HISS run on Nb3W4 (R3) finished: density of states within about 0.4 eV of the Fermi level = 0.541 states/eV per atom